Calculated properties

1. tetragonal AgCu2Br4 in I-4, No. 82: HSE06 hybrid DFT average volume per atom 28.0 Å^3/atom
2. trigonal Ac2AsH2Br in P-3m1, No. 164: PET-MAD-S 1.6 (machine-learned potential) average volume per atom 22.9 Å^3/atom